Computed values

At the PBE0-D3(BJ) level, the gas-phase reaction HfCl3 → HfCl2 + Cl shows a length of the Hf-Cl bond to the dissociating ligand before dissociation of 2.307 angstrom, a cumulative Wiberg-Mayer bond order of the leaving ligand to the remaining fragment of 1.06, a relaxed bond stiffness (inverse compliance) of the bond being cleaved of 251 N/m, a q_Bader(leaving ligand) in the reactant of -0.65 e and a De to unrelaxed fragments of 531 kJ mol⁻¹. According to r²SCAN, Si substituting for Ni at the (011) twin boundary in MnP-type NiSi (3.01 solute atoms per nm²) has a nearest-neighbour Si–Si spacing (minimum) of 2.42 angstrom, a closest Si-Ni approach of 2.46 angstrom, a Bader charge of the Si solute of 0.09 e and an extra boundary-normal displacement of the grains compared with the clean boundary (positive = expansion) of 0.29 angstrom. At the HSE06 on r2SCAN geometries level, an O atom (bonded to 1 In and 2 Ga at 1.87 to 2.07 Å) in low-density a-InGaZnO₄ (ρ = 5.53 g/cm³) (pristine, quenched model 5) (remark: such values missed their lab check; a learned potential made the glass) shows a C_Q (e²qQ/h) of ¹⁷O of 5.54 MHz. According to ωB97M-V//ωB97X-D3(BJ), the gas-phase dissociative ionization e⁻ + AlCl(NEt2) → Al(NEt2)⁺ + Cl + 2 e⁻ (remark: not checked against measurements) has a reaction threshold energy from thermochemistry at 0 K of 10.87 eV. According to B2GP-PLYP-D3(BJ)//ωB97X-D3(BJ), the reaction CrO₂Cl₂(g) + e⁻ → CrOCl₂⁺(g) + O(g) + 2e⁻ (remark: not checked against measurements; the double hybrid and the other functionals disagree; spin-contaminated) has a reaction threshold energy from thermochemistry at 0 K of 16.76 eV. At the B3LYP-D4/C-PCM level, the first intermediate in the aqueous cleavage of the Si-Si bond of Si(OH)F2-SiH3 (a cluster model of silicon) by HF2⁻ (3 further explicit waters, etchant at 1 mol/L, associative path; at this point: adduct) shows a Si–Si distance to the leaving group of 2.348 angstrom. At the PBEsol ΔSCF on r2SCAN+rVV10 geometries level, a C atom (bonded to 2 H and 2 C) of intact adsorbed CpH on bare (111)-oriented copper surface (coverage = 1.14/nm2) (remark: not checked against measurements) shows a core-level C 1s binding-energy shift (relative to C bonded to 2 H and 2 C in gaseous CpH, after adding the adsorbate-free surface's work function) of -1.14 eV. At the r2SCAN + T-matrix and Boltzmann transport level, Ge on Al's site in zinc-blende AlAs in F-43m (charge +1, no free-carrier scattering, 1e20 defects/cm³) (remark: this method missed its lab check on dopants that give free carriers; the defect's scattering is probably a little low) shows a phononic thermal conductivity kph at 200 K of 85.4 W/mK, a phononic thermal conductivity kph at 400 K of 45.9 W/mK and a phononic thermal conductivity kph at 600 K of 30.9 W/mK. According to HSE06 ΔSCF on r2SCAN+rVV10 geometries, an O atom (in C7H9O2Si; bonded to C and Si) of the adsorbed product of the step O-SiPh(OMe)2* + H2O → O-SiPh(OH)(OMe)* + MeOH (earlier: SiPh(OMe)3 binds at O-H and loses OMe as MeOH) on amorphous SiO2 with 4.1 OH per nm² (coverage 0.69 per nm²) (remark: its lab check passed, but had no case like this; one small patch, and a learned potential made the glass; the surface is metastable, as it has a lower form; the product may have lower forms) has an O 1s binding energy (referenced to the vacuum level of the adsorbate-free surface, calibrated to one measured line) of 538.22 eV and an O 1s chemical shift referenced to the substrate's own O 1s line of 0.05 eV. According to ωB97M-V/SMD//B3LYP-D4, the aqueous-phase reaction of SiH₂(NH₂)–NHSiH₃ (hydrogen-rich nitride or polysilazane cluster model) with HF plus H₃O⁺ that breaks the Si–N bond (microsolvated by 3 additional H2O, c(preassociated etchant) = 1 mol/L, associative path) (remark: this method missed its lab check; the change with temperature is unreliable; probably overstates the barrier, as another protonated group would leave first; ωB97M-V's Si-N barriers are far below those from measured etch rates) has an activation free energy at 80 °C (largest rise from the reactants or any earlier minimum) of 19.9 kJ mol⁻¹ and a log₁₀(k_TST/s⁻¹) per bond (80 °C, [preassociated etchant] = 1 M) of 9.9. At the r2SCAN+rVV10 level, the reaction Hf* + 4 F* + 3 Al(CH3)3(g) → Hf vacancy + HfF(CH3)3(g) + 3 AlF(CH3)2(g) at a top Hf atom (originally bonded to 6 F) on (100) HfF₄ (lateral cell area of 1.52 nm²) (remark: this method missed its lab check on which materials etch) shows an overall ΔE per removed atom of 4.37 eV. At the r2SCAN+rVV10 level, NH₃ on Mo(110) bearing a (2×1) half layer of O at threefold sites (associative (non-dissociative) adsorption at 0.89 nm⁻²) shows a net QTAIM charge of the adsorbate of 0.12 e and a Φ(with adsorbate) − Φ(without adsorbate) of -0.81 eV. According to r²SCAN, an O atom (neighbours In at 2.11 Å (which has 5 O), In at 2.26 Å (5 O), In at 2.26 Å (5 O), In at 2.62 Å (6 O); 2.75 Å from the defect) at an O vacancy (charge 0; the missing O was bonded to 3 In; nearest metals In at 1.5 Å, In at 2.0 Å, In at 2.3 Å, In at 3.4 Å and In at 3.6 Å) in amorphous In2O3 (remark: not checked against measurements; a learned potential made the glass; it may ionize in a larger cell; with the core hole its sign may differ) has an O 1s binding energy shift in the initial-state approximation, relative to the O mean in the pristine film of 0.29 eV and an O 1s binding energy shift in the initial-state approximation, relative to the same atom without the defect of 0.24 eV. According to scalar-relativistic MP2, a free pair of neutral zinc and antimony atoms (lowest-energy state found, with respect to the isolated atoms) (remark: not checked against measurements) has a potential energy of interaction with the atoms 0.8 Å apart of 443.2 eV, a potential energy of interaction with the atoms 0.9 Å apart of 274.1 eV, a potential energy of interaction with the atoms 1 Å apart of 168.2 eV, a potential energy of interaction with the atoms 1.1 Å apart of 104.5 eV, a potential energy of interaction with the atoms 1.2 Å apart of 66.15 eV and a potential energy of interaction with the atoms 1.3 Å apart of 42.39 eV. According to r²SCAN, an O atom (bonded to 2 Ga and 2 Zn; to 2 Ga and 1 Zn without the defect; 2.86 Å from the defect) at an O vacancy (charge 0; the missing O was bonded to 1 In, 1 Ga and 2 Zn; nearest metals Ga at 1.4 Å, Zn at 1.4 Å, In at 2.5 Å, Zn at 2.7 Å and Zn at 3.4 Å) in amorphous In-Ga-Zn-O (In:Ga:Zn = 1:3:2) (remark: not checked against measurements; a learned potential made the glass; with the core hole its sign may differ) has an O 1s binding energy shift in the initial-state approximation, relative to the O mean in the pristine film of 0.19 eV and an O 1s binding energy shift in the initial-state approximation, relative to the same atom without the defect of -0.02 eV. According to B2GP-PLYP-D3(BJ)//ωB97X-D3(BJ), gaseous RhCp(C2H4) (name: (cyclopentadienyl)(ethylene)rhodium) has a relative electronic energy of the triplet (singlet = 0) of 0.55 eV. According to r2SCAN+rVV10, HfI4 adsorbed on a full inhibitor layer of acetylacetone (enol) (bound by Hacac → C5H7O2* + ½ H2; 2.7 per nm²) on W (110), bare (lateral cell area: 1.48 nm²) has a d(Hf_mol···H_inh), shortest of 2.83 angstrom, a h(Hf) of the precursor above the uppermost heavy atom of the unperturbed layer of 3.2 angstrom and a net QTAIM (Bader) charge of the adsorbed species of 0.02 e. At the one-shot HSE06 on r2SCAN+rVV10 orbitals and geometries level, an unsupported 5-cation-layer (111) slab cleaved from ferroelectric o-HfO₂ (Pca21) (c as the polar axis, uptake of 6 H₂O per surface in a 45 Å² cell) (remark: not checked against measurements; some molecules are loosely bound and turn easily; sensitive to the arrangement of H; the k-mesh can miss a band edge) shows an electron affinity from the bulk CBM at the positive polar surface of -0.56 eV and an E_vac − E_CBM(bulk) at the negative polar face of 2.48 eV. According to r2SCAN+rVV10, one Cr atom on free-standing graphene with a divacancy (remark: not checked against measurements; leaving the opening costs more) has a penetration barrier through the sheet from the landing site of 0.53 eV. According to transition-state theory with Eckart tunneling on ωB97M-V//ωB97X-D3(BJ), IrH(CO)₄ + OH → Ir(CO)₄ + H₂O (abstraction, gas phase) (remark: not checked against measurements; overstated, as the saddle lies below the reactants; strong spin-orbit coupling is left out) has a log10(k∞/k_coll) at 100 °C of -2.0, a log10(k∞/k_coll) at 200 °C of -2.2, a log10(k∞/k_coll) at 300 °C of -2.2 and a log10(k∞/k_coll) at 400 °C of -2.3. According to rev-vdW-DF2, the reaction TaNF* + H* → TaN* + HF* on N-terminated ε-TaN(10-11) (remark: a reactant or product has no intact minimum) has a TS Ta···F distance (bond cleavage) of 3.73 angstrom, a F-H separation at the saddle point for the nascent bond of 0.98 angstrom, an absolute value of the transition-state imaginary frequency, frozen slab of 50 1/cm, a Q_ads^TS (Bader, net) of -0.20 e and a ΔE_ZPE‡ for the forward reaction of 0.00 eV. According to r2SCAN ΔSCF, the O atom (of those within 4 Å) whose 1s level changes most at an O vacancy holding one H (charge +1) in amorphous In-Ga-Zn-O (In:Ga:Zn = 4:2:3) (remark: not checked against measurements; a learned potential made the glass; without the cell's charged background, about 0.2 eV higher per unit of positive charge; some sites include a lasting rearrangement of the glass) has a site-averaged O 1s CLS (18 sites, site BE minus mean O BE in the defect-free film) of 0.19 eV, a lowest of 18 site-resolved oxygen 1s binding-energy shifts, with the oxygen mean in the defect-free film taken as zero of -0.36 eV and an O 1s core-level binding energy shift relative to the O average in the defect-free film (maximum over 18 sites) of 0.74 eV. At the RPBE + defect scattering theory level, Cl on Lu's site in Al2Lu in Fd-3m (remark: not checked against measurements) shows a residual resistivity increase per at.% of defects, dilute limit of 31.6 μΩ cm per at.%. At the rev-vdW-DF2 level, AlH3(N(CH3)3) adsorbed on Al/Ni-terminated NiAl(110) precovered with 6.4 Cl per nm² (simulation cell of 0.94 nm² in the surface plane) (remark: the layer rearranges into a higher form than its reference, and a lower one may exist; the search may have missed a lower arrangement of the layer) shows a length of the longest Al-H bond within the adsorbed species of 1.81 angstrom. At the r2SCAN+rVV10 level, isolated Ru atom on defective free-standing ML 1T-HfSe₂ (one V_Se, upper Se sublayer) (remark: this method missed its lab check; may not be converged) shows a binding energy at the most stable site, relative to the free atom (positive = bound) of 5.42 eV, a penetration transition-state energy vs. free atom of -4.24 eV, an energy at the most stable site relative to bulk Ru of 1.25 eV, a formation energy of the pass-through transition state, referenced to bulk Ru of 2.43 eV, an energy at the global minimum site vs. adatom on the pristine sheet of -1.09 eV and an ETS for penetration vs. adatom on the pristine sheet of 0.09 eV. At the HSE06 ΔSCF on r2SCAN+rVV10 geometries level, an Al atom (in AlClH2N; bonded to N and Cl, and to 3 N of the surface) of the adsorbed product of the step N-AlMeCl* + NH3 → N-AlCl(NH2)* + CH4 (earlier: AlMe2Cl monomer binds at N-H and loses Me as CH4) on β-Si3N4(0001) with 6.0 NH2 and 6.0 NH per nm² (coverage 0.67 per nm²) (remark: not checked against measurements; the product may have lower forms) shows an Al 2p3/2 photoelectron binding-energy shift ΔEb, taking Al bonded to 2 C and Cl in gaseous AlCl(CH3)2 as zero of -2.89 eV. According to RPBE ΔSCF on r2SCAN+rVV10 geometries, a C atom (bonded to H, 2 C and Ru; one of 5 alike) of intact adsorbed Ru(EtCp)2 on bare (0001)-oriented ruthenium surface (coverage = 0.99/nm2) (remark: not checked against measurements; at best metastable, as a reacted form is lower; the hole is probably overscreened in this small cell; a charge-transfer final state, so the main line may lie higher) has a C 1s core-level shift (CLS), vacuum-aligned by adding the adsorbate-free surface's work function, referenced to C bonded to H, 2 C and Ru in an isolated Ru(EtCp)2 molecule (heavy-neighbour distances 1.43, 1.43 and 2.18 Å) of 0.29 eV. At the optB88-vdW//rev-vdW-DF2 level, Al(N(CH3)2)3 adsorbed on Al-terminated Al3Ta(110) (remark: the same calculation in rev-vdW-DF2 missed its lab check on binding energies) shows a ΔG of adsorption at 200 °C and a pressure of 10 Pa, harmonic adsorbate model of -1.41 eV, a ΔG of adsorption at 300 °C and a pressure of 10 Pa, harmonic adsorbate model of -1.09 eV and a ΔG of adsorption at 400 °C and a pressure of 10 Pa, harmonic adsorbate model of -0.77 eV. According to r2SCAN-D4/SMD//B3LYP-D4 with no outer waters, the aqueous-phase ligand substitution step [Pd(H₂O)₄]²⁺ + NH₃ ⇄ [Pd(NH₃)(H₂O)₃]²⁺ + H₂O (remark: the same calculation in ωB97M-V/SMD missed its lab check; the method's mean absolute error on like measurements is 8.8 log units) has a binding constant expressed as log10 K at 25 °C of 15.7. At the r²SCAN level, the point defect Y_Si in diamond cubic Si (spin state with total moment 1 μB for defect charge 0 and 0 μB for defect charge -1) shows a configuration-coordinate difference ΔQ between the q = 0 and q = -1 equilibrium geometries of 4.77 amu^½ Å and a largest atomic displacement between the 0 and -1 charge states of 0.42 angstrom. At the LAK on r2SCAN geometries level, a Zn atom (bonded to 4 O; 3.45 Å from the defect) at interstitial H (charge -1; as a hydroxyl; nearest metals Zn at 2.4 Å, Zn at 2.4 Å, In at 2.5 Å, In at 2.6 Å and Zn at 3.4 Å) in amorphous indium zinc oxide with an atomic In:Zn ratio of 1:3 (remark: such values missed their lab check; a learned potential made the glass; it may ionize in a larger cell; metals trap two of the electrons, and in HSE06 such forms are almost never as stable as charge +1) shows a ⁶⁷Zn quadrupolar coupling constant C_Q of 18.1 MHz. At the harmonic transition-state theory on optB88-vdW//rev-vdW-DF2 level, NH₃* → NH₂* + H* on the Si-terminated CoSi₂(111) surface (remark: the same calculation in rev-vdW-DF2 missed its lab check on barriers; a stray imaginary mode, so a lower structure may lie near) shows a log10 of the forward rate constant in s⁻¹ at 200 °C of 5.1, a log10 of the forward rate constant in s⁻¹ at 300 °C of 6.5, a log10 of the forward rate constant in s⁻¹ at 400 °C of 7.5, a log10 of the backward rate constant in site⁻¹ s⁻¹ at 300 °C and unit coverages of 3.7 and a log10 of the probability of reaction per surface impingement from the gas at 300 °C of -2.4.